Calculated properties

fluorine substituting for oxygen in amorphous indium gallium zinc oxide (In:Ga:Zn = 1:4:1) (first shell of the O site before the defect is introduced: Ga at 1.91 Å, Zn at 1.92 Å, In at 2.44 Å) was studied in HSE06 (remark: a learned potential made the glass; not checked against measurements; one site in one model), where its charge-state transition level (+/-) under the CBM equals -0.43 eV.
Mo_6/h-BN monolayer (most stable three-dimensional or standing geometry) was studied in r2SCAN+rVV10, where its shortest Mo-Mo distance in the cluster equals 2.17 Å, its shortest interatomic distance to N in the surface equals 2.30 Å, its sum of the Bader charges of the cluster atoms equals 0.70 e, its net spin magnetization of the cluster by Hirshfeld partitioning equals 0.0 μB and its binding energy of the cluster to the surface, relative to the free cluster in the same frozen geometry (positive if bound) equals 2.42 eV.